Calculated properties

MnFePd3Ni3 (P4mm)
functional: DFT-PBEsol
density of states within about 0.4 eV of the Fermi level: 0.764 states/eV per atom
spin polarisation near the Fermi level: -27.34 %
largest spin moment on one atom: 3.705 μB

Sr2NbO4 (I4/mmm), neutral O vacancy (next to 1 Nb), 35-atom cell
functional: DFT-HSE06
density of states within about 0.4 eV of the Fermi level: 0.229 states/eV per atom

Mg2Au4Sn (C2/m)
functional: HISS
density of states within about 0.4 eV of the Fermi level: 0.245 states/eV per atom

Ti2BrCl3I2 (Pm)
functional: DFT (LDA)
remark: doubtful: the cells may differ in a second way, such as a distortion that only some of them made, so their differences needn't come from the stated change
density of states within about 0.4 eV of the Fermi level: 0.999 states/eV per atom

Ca2Ir2GeSi (P4mm), neutral Ir vacancy, 24-atom cell
functional: HSE12s
density of states within about 0.4 eV of the Fermi level: 0.410 states/eV per atom

Ti3Pd (Pm-3n), point defect Pt_Pd, 1 in 8
functional: DFT-r2SCAN
density of states within about 0.4 eV of the Fermi level: 1.237 states/eV per atom

CaLa2CBi (P4/mmm)
functional: r2SCAN+SOC
density of states within about 0.4 eV of the Fermi level: 0.490 states/eV per atom

Zr3AlO (Cmcm)
functional: DFT-PBEsol
density of states within about 0.4 eV of the Fermi level: 0.610 states/eV per atom

Sn7GeSi6 (R3m), In substituting for Sn (site 6 of 7), 1 in 21
functional: DFT-HSE06
density of states within about 0.4 eV of the Fermi level: 0.077 states/eV per atom

W2RhAl5 (P4/mmm), point defect Al_Rh^×, 32-atom cell
functional: MS-PBEl
density of states within about 0.4 eV of the Fermi level: 0.501 states/eV per atom

HfZrGa2 (Cc), point defect Si_Ga (next to 2 Ga, 3 Hf and 4 Zr), 1 in 16
functional: DFT-r2SCAN
density of states within about 0.4 eV of the Fermi level: 0.507 states/eV per atom

dinickel boride (Ni2B) (I4/mcm)
functional: HISS
density of states within about 0.4 eV of the Fermi level: 0.348 states/eV per atom

Ga6PSb5 (Pm), neutral Sb vacancy (site 2 of 5), 24-atom cell
functional: DFT-r2SCAN
density of states within about 0.4 eV of the Fermi level: 0.113 states/eV per atom

iron digermanide (FeGe2) (I4/mcm), point defect Ta_Ge, 1 in 16
functional: AM05
density of states within about 0.4 eV of the Fermi level: 0.607 states/eV per atom
spin polarisation near the Fermi level: -25.49 %
net spin moment of the cell: 9.002 μB
largest spin moment on one atom: 1.410 μB

Ti3Mo2Ni (P4/mmm), point defect Ta_Mo, 1 in 8
functional: DFT-PBEsol
density of states within about 0.4 eV of the Fermi level: 1.082 states/eV per atom

D0c Pt3Al
functional: rMS-RPBEl
remark: doubtful
density of states within about 0.4 eV of the Fermi level: 0.546 states/eV per atom

ZrIBr2 (Ama2), Cl substituting for I, 1 in 8
functional: DFT (LDA)
density of states within about 0.4 eV of the Fermi level: 0.568 states/eV per atom

YPdGa2 (Cmcm), point defect Cd_Ga, 1 in 16
functional: DFT-r2SCAN
density of states within about 0.4 eV of the Fermi level: 0.417 states/eV per atom

CoAlSi (P2_1/m)
functional: DFT-HSE06
density of states within about 0.4 eV of the Fermi level: 0.325 states/eV per atom

Mn2Pd3 (I4/mmm), point defect Pt_Pd (next to 5 Mn and 9 Pd), 6.67% Pt
functional: DFT-PBEsol
remark: not the ground state; doubtful: the cells may differ in a second way, such as a distortion that only some of them made, so their differences needn't come from the stated change
density of states within about 0.4 eV of the Fermi level: 0.579 states/eV per atom
spin polarisation near the Fermi level: -1.03 %

ZrPdTe4 (P-3m1), point defect Mo_Zr, 1 in 4
functional: r2SCAN+rVV10
density of states within about 0.4 eV of the Fermi level: 0.306 states/eV per atom
spin polarisation near the Fermi level: 7.71 %
net spin moment of the cell: 2.893 μB
largest spin moment on one atom: 2.231 μB

CaIrCoSi2 (I-4m2), point defect Ca_Ir^×, 25-atom cell
functional: r2SCAN+rVV10
density of states within about 0.4 eV of the Fermi level: 0.487 states/eV per atom

Ti4InSn (P-6m2)
functional: DFT-PBEsol
density of states within about 0.4 eV of the Fermi level: 1.061 states/eV per atom

Ti6C5F (C2/m), point defect V_C^× (site 3 of 3), 36-atom cell
functional: HISS
density of states within about 0.4 eV of the Fermi level: 0.238 states/eV per atom